DFT results

crystal, symmetry, system, functional, "distance between gallium and its closest atom in the bulk, charge 0 [angstrom]", "Löwdin charge of Ga in the bulk, charge state 0 [e]", relaxation volume Ω_rel in the bulk for charge state 0 [Å^3]
indium monophosphide, F-43m, "substitutional Ga on the In site at the In-core 90° Shockley partial, Burgers vector 1/6⟨112⟩, line along ⟨110⟩, glide plane (111), core structure: glide set, with the double-period reconstruction, one defect per 16.7 Å of line", DFT-r2SCAN, 2.40, 0.15, -12.1